DFT results

Crystal & Symmetry & Case & Method & Remark & Result \\
\hline
monoclinic ZrO2 & P21/c & Ta on Zr's site, in the growth that favours it most, with chemical potentials relative to the elements of -0.09 eV for Ta and -2.66 eV for Zr & r²SCAN with HSE06 band edges + a polaron self-interaction correction & not checked against measurements & defect formation energy at the valence band maximum (q = 0) 0.40 eV \\
wurtzite GaN & P63mc & interstitial Ag, in the growth that favours it most, with chemical potentials relative to the elements of 0 eV for Ag & r²SCAN with HSE06 band edges & a lower state may be missing; not checked against measurements & defect formation energy at the valence band maximum (q = +1) 5.05 eV; E$_{form}$ (E$_{F}$ at midgap) 6.65 eV \\